At the PBEsol level, Al2 As2 Ga1 Sb1 (I-4m2) shows a calculated electronic band gap of 0.88 eV.
At the PBE level, calcite CaCO3 (R-3c) shows a calculated electronic band gap of 5.06 eV.
Experiment gives Ta (Im-3m) a band gap of 0 eV (a metal, no gap). At the MS2 level, bcc Ta shows a calculated electronic band gap of 0.00 eV.
Experiment gives unstrained MgLa (Pm-3m) a band gap of 0 eV (a metal, no gap). At the PBEsol level, B2 MgLa (Pm-3m) (-2% uniaxial strain along [001]) shows a calculated electronic band gap of 0.00 eV.